Calculated properties

GGA-PBE predicts that cadmium incorporated on the aluminum sublattice (site 1 of 3) in ordered In0.5Al0.5N in P3m1 (1 out of 9) has a calculated widest gap near the Fermi level of 0.642 eV and a calculated gap between filled and empty levels of 0.000 eV. Measurements on In0.5Al0.5N (alloy, wurtzite, P63mc) find an optical gap of 2.56 eV (film, sputtered on sapphire, degenerate n-type 10^20-10^21 cm-3, Burstein-Moss shifted).
GGA-PBE predicts that Sr2ZrSnO6 in I4/m has a calculated widest gap near the Fermi level of 3.948 eV and a calculated gap between filled and empty levels of 3.948 eV.